Calculated properties

Zr4C3N (space group Pm-3m), on the lattice of Ti4C3N | MACE-MPA-0 (machine-learned potential) | G_Hill: 231.9 GPa | Hill-averaged Young's modulus: 614.6 GPa | elastic stiffness coefficient c11: 1193 GPa | elastic stiffness coefficient c12: 281.5 GPa | elastic stiffness coefficient c44: 142.2 GPa
SbInSe2Te, isolated sheet | DFT-r2SCAN (remark: doubtful) | electron affinity: 4.89 eV
B8N7P (space group Pm), -0.8% uniaxial strain along [010] | DFT-PBE | calculated band-gap energy: 0.34 eV
HgCdSeTe (space group R3m) | SevenNet-l3i5+D3(BJ) (machine-learned potential) | incompressibility: 41 GPa
KScSn2O6 (space group Amm2) | DFT-PBEsol | ΔHf: -2.05 eV per atom
PtCoB2 (space group P2_1/m) | PET-OMat-S (machine-learned potential) | ΔHf: -0.10 eV per atom
Li2SeO4 (space group Cmcm) | DFT-PBEsol | transverse wave speed cT in a polycrystalline solid: 2.729 km s⁻¹ | Debye temperature derived from elastic moduli: 409.7 K
GaAl2Sb2As (space group P3m1), +3% biaxial strain in the (10-10) plane, other dimensions held | DFT-PBE | strain energy Es: 17.24 meV/atom | average in-plane stress (σxx + σyy)/2 (tensile > 0): 3.217 GPa